DFT results

Formula; Space group; Case; Theory; DOS within ~0.4 eV of E_F [states/eV per atom]
Ti3Nb2Al2C3; R-3m; neutral Ti vacancy (6-fold site), 40-atom cell; r2SCAN meta-GGA; 0.315